Calculated properties

r²SCAN predicts that C18H10F2N2Te4 [P-1, #2] (remark: doubtful: it includes the strain energy of another functional's geometry) has a formation energy per atom of 0.0 eV/atom.
SCAN gives SnSiGe2 [Pmm2, #25] (remark: doubtful: it includes the strain energy of another functional's geometry) a formation energy per atom of 0.1 eV/atom.
DFT-LDA gives Sc3BiO [Pm-3m, #221] a formation energy per atom of -1.6 eV/atom.
SevenNet-0 (machine-learned potential) predicts that NbCoPb [P-62m, #189] has a formation energy per atom of 0.2 eV/atom.
BEEF-vdW gives TiNi4Sn3 [I4/mmm] a formation energy per atom of -0.2 eV/atom.
HSE gives HfPo [P63/mmc, #194] a formation energy per atom of -0.1 eV/atom.
GGA-PBEsol gives Zr2TiGe2 [P4/mbm, #127] a formation energy per atom of -0.9 eV/atom.
HSE predicts that Ti2Mn2Pd2AlGe [P-4m2, #115] has a formation energy per atom of -0.2 eV/atom.
HSE gives Sr2IrPt3Tl4 [P-4m2, #115] a formation energy per atom of -0.4 eV/atom.
r²SCAN predicts that Zr6O3N [R32, #155] (R32 order with 0% unlike pairs) has a formation energy per atom of -2.2 eV/atom.
PET-OMat-S (machine-learned potential) predicts that Sr2CoCuP2 [P-6m2, #187] has a formation energy per atom of -0.7 eV/atom.
r2SCAN+D3(BJ) predicts that HfMoS2Te2 [P3m1, #156] has a formation energy per atom of -0.9 eV/atom.
LAK gives Pd3GeSe5 [R3, #146] (remark: doubtful: it includes the strain energy of another functional's geometry) a formation energy per atom of -0.1 eV/atom.
r2SCAN+D3(BJ) predicts that C10H6As4S4 [Fmmm, #69] has a formation energy per atom of 0.2 eV/atom.
SevenNet-l3i5 (machine-learned potential) gives RhAl3 [P63/mmc, #194] a formation energy per atom of -0.7 eV/atom.
PET-OMAD-S (machine-learned potential) predicts that SbSe2 [R-3m, #166] (remark: doubtful: it includes the strain energy of another functional's geometry) has a formation energy per atom of -0.2 eV/atom.
WC predicts that B7P3As2Sb2 [R3m, #160] (remark: doubtful: it includes the strain energy of another functional's geometry) has a formation energy per atom of 0.0 eV/atom.
PET-OMat-S (machine-learned potential) gives Y2Ga4ScAlN8 [Amm2, #38] a formation energy per atom of -0.9 eV/atom.
r²SCAN predicts that Lu2CuN3 [Immm, #71] has a formation energy per atom of -1.1 eV/atom.
DFT-LDA predicts that UGeS [I4/mmm, #139] has a formation energy per atom of -1.0 eV/atom.
PET-MAD-S 1.6 (machine-learned potential) predicts that NaAgIn2Se4 [Ama2, #40] has a formation energy per atom of -0.7 eV/atom.
GGA-PBEsol predicts that α-Nb2C [Pnma, #62] has a formation energy per atom of -0.6 eV/atom. Experiment gives Nb2C (phase not stated) a formation enthalpy of -194.97 kJ/mol, or -0.67359 eV/atom (298 K).
DFT-LDA gives Cd2Hg2SeTe3 [P1, #1] (remark: doubtful: it includes the strain energy of another functional's geometry) a formation energy per atom of -0.2 eV/atom.
OFR2 predicts that MoWCr10 [P-1, #2] (remark: doubtful: it includes the strain energy of another functional's geometry) has a formation energy per atom of 0.1 eV/atom.
SevenNet-0 (machine-learned potential) predicts that La6HfSc2 [C2/m, #12] (C2/m order with 33% unlike pairs) has a formation energy per atom of 0.1 eV/atom.
DFT-LDA gives Cs2KZrOF5 [I4mm] (remark: doubtful: it includes the strain energy of another functional's geometry) a formation energy per atom of -3.3 eV/atom.
GGA-PBEsol gives Rh3Cd2In [P4/mmm, #123] a formation energy per atom of -0.2 eV/atom.
AM05 gives Sc4CGa2 [I4/mmm, #139] (remark: doubtful: it includes the strain energy of another functional's geometry) a formation energy per atom of -0.5 eV/atom.
GGA-PBEsol gives GaAlSb2 [Pmm2, #25] a formation energy per atom of -0.1 eV/atom.
SOGGA11 predicts that Co3Ge [Cmcm, #63] (spins ferromagnetic) has a formation energy per atom of -0.2 eV/atom.
DFT-LDA gives NbAg7 [Fm-3m, #225] (remark: doubtful: it includes the strain energy of another functional's geometry) a formation energy per atom of 0.3 eV/atom.
GGA-PBEsol predicts that Ba4Sn [I4/m, #87] has a formation energy per atom of -0.3 eV/atom.